Simulation summary

clean (0001) surface of ruthenium, surface Ru atom (bonded to H and 9 Ru, and to C of the adsorbate; 0.1 Å above the adsorbate-free surface's top heavy atom; one of 2 alike) beside reacted SiH3(NEt2) (split into C4H10NSi (on Ru) and 3 × H (on Ru)), at a coverage of 0.99/nm²; r2SCAN on r2SCAN+rVV10 geometries (remark: other products may be lower); Q_Bader of Ru (ground state): 0.18 e; final-state Bader charge of Ru, including the core-hole charge: -0.14 e
pristine RuAl(110), surface Ru atom (bonded to 6 Al and 4 Ru, and to C and Pt of the adsorbate; 0.2 Å above the adsorbate-free surface's top heavy atom) beside reacted Pt(MeCp)Me3 (split into C8H12Pt (on Al and Ru), CH3 (on Al and Ru) and H (on Ru)), at a coverage of 1.00/nm²; r2SCAN on r2SCAN+rVV10 geometries (remark: other products may be lower); Q_Bader of Ru (ground state): -1.37 e; final-state Bader charge of Ru, including the core-hole charge: -1.28 e